Simulation summary

1. α-cristobalite SiO2(101) surface with 2.4 OSi(CH3)3 and 2.4 OH groups per nm², N atom (in F2N; bonded to 2 F, and to C of the surface) of reacted NF3 (split into CH3F2N (with CH3 from the slab, with no bond to the surface) and F (on Si)), adsorption density 0.61 nm⁻²: PBEsol ΔSCF on r²SCAN+rVV10 geometries (remark: its lab check passed, but had no case like this; one of several forms of this termination; other products may be lower; less sure, as electrons probably drifted into a level that the hole pulls down) N 1s BE (vs. E_vac of the adsorbate-free surface, one-point calibration to experiment) 408.78 eV